{"formula": "Mo7Cu", "sg": "P4/mmm", "xc": "PBEsol", "enthalpy of formation [eV per atom]": 0.16}
{"formula": "RuPt3Cu2Al6", "sg": "I4mm", "xc": "PBEsol", "enthalpy of formation [eV per atom]": -0.69}
{"formula": "ordered In0.6Al0.4P0.4Sb0.6", "sg": "R3m", "xc": "PET-OMAD-S (machine-learned potential)", "enthalpy of formation [eV per atom]": -0.11}
{"formula": "BaSrPb2O6", "sg": "Imm2", "xc": "MS2", "remark": "doubtful: it includes the strain energy of another functional's geometry", "enthalpy of formation [eV per atom]": -1.91}
{"formula": "Sc4BiAs2Te", "sg": "Cmmm", "xc": "MS1", "enthalpy of formation [eV per atom]": -1.15}
{"formula": "Mg2Ga2O5", "sg": "R3m", "xc": "SCAN", "remark": "doubtful: it includes the strain energy of another functional's geometry", "enthalpy of formation [eV per atom]": -2.45}
{"formula": "Hf4PbGe", "sg": "I422", "xc": "r2SCAN", "enthalpy of formation [eV per atom]": -0.33}
{"formula": "As2Se3", "sg": "P-3m1", "xc": "r2SCAN+rVV10", "enthalpy of formation [eV per atom]": -0.10, "lab value": "As2Se3 (phase not stated): formation enthalpy = -103 kJ/mol (single crystal, 298.15 K, uncertainty 21 kJ/mol, direct synthesis calorimetry)"}